First-principles data

| Formula | Space group | Case | Method | Result |
|---|---|---|---|---|
| Nb3WIr2Pt6 | Pmm2 | - | DFT-r2SCAN | V/N 15.5 A^3/atom |
| wollastonite-1A (CaO$_3$Si) | - | - | DFT-HSE06 | calculated electronic band gap 6.66 eV |
| Re2N | P63/mmc | (0001) surface | DFT-r2SCAN | E$_{vac}$ − E$_F$ 5.79 eV |
| BaO$_5$Si$_2$ | Pnma, no. 62 | - | DFT-HSE06 | calculated electronic band gap 6.67 eV |